Nb2C (P-3m1)
functional: HSE
density of states within about 0.4 eV of the Fermi level: 0.275 states/eV per atom

tetragonal WPd4 (I4/m, no. 87)
functional: rVV10
density of states within about 0.4 eV of the Fermi level: 0.701 states/eV per atom

tetragonal Mn2Co4Al3In3 (I4/mmm, no. 139)
functional: DFT-LDA
density of states within about 0.4 eV of the Fermi level: 0.737 states/eV per atom
spin polarisation near the Fermi level: -11.82 %
largest spin moment on one atom: 2.723 μB

tetragonal ScTiZr6Cu4 (I4mm, no. 107), biaxially strained by +2.4% in the (001) plane
functional: r²SCAN
density of states within about 0.4 eV of the Fermi level: 0.763 states/eV per atom
energy relative to the unstrained cell: 9.234 meV/atom
mean in-plane stress, positive in tension: 3.187 GPa

tetragonal La4SnPb3O4 (I4mm, no. 107)
functional: HSE
remark: doubtful
density of states within about 0.4 eV of the Fermi level: 0.243 states/eV per atom

Pt4Pd6LiCu (I4/mmm)
functional: GGA-PBEsol
density of states within about 0.4 eV of the Fermi level: 1.275 states/eV per atom

trigonal Hf3SnSe5Te3 (P3m1, no. 156)
functional: rev-vdW-DF2
density of states within about 0.4 eV of the Fermi level: 0.221 states/eV per atom

MgMn6Se5Te2 (R3m), on the lattice of MgZn6Se5Te2
functional: r²SCAN
density of states within about 0.4 eV of the Fermi level: 0.179 states/eV per atom
spin polarisation near the Fermi level: -79.79 %
largest spin moment on one atom: 4.484 μB

BaRh2GeAs (Fmm2)
functional: r²SCAN+SOC
density of states within about 0.4 eV of the Fermi level: 0.469 states/eV per atom

VIrRhZn (Imm2)
functional: AM05
density of states within about 0.4 eV of the Fermi level: 0.719 states/eV per atom

orthorhombic Mg2LaYZn4In2 (C222, no. 21)
functional: rMS-RPBEl
density of states within about 0.4 eV of the Fermi level: 0.513 states/eV per atom
energy of mixing from MgLaZn2In and MgYZn2In in the I-4m2 structure: 1.938 meV/atom

orthorhombic W3Ta8Mo (Immm, no. 71), at a pressure of 16 GPa
functional: DFT-LDA
density of states within about 0.4 eV of the Fermi level: 0.883 states/eV per atom

tetragonal Zr4FeNi (I422, no. 97)
functional: r²SCAN
density of states within about 0.4 eV of the Fermi level: 1.030 states/eV per atom
highest zone-centre vibration of the computed cell: 214.3 cm⁻¹
energy of mixing from Zr2Ni and Zr2Fe in the I4/mcm structure: 12.35 meV/atom

monoclinic ZrTa5 (P2/m, no. 10)
functional: SG4
density of states within about 0.4 eV of the Fermi level: 1.388 states/eV per atom

orthorhombic YSc2Rh3Ni3In3 (Imm2, no. 44)
functional: DFT-LDA
density of states within about 0.4 eV of the Fermi level: 0.655 states/eV per atom

tetragonal Zr4NiCo (I422, no. 97)
functional: r²SCAN
density of states within about 0.4 eV of the Fermi level: 1.126 states/eV per atom
highest zone-centre vibration of the computed cell: 203.4 cm⁻¹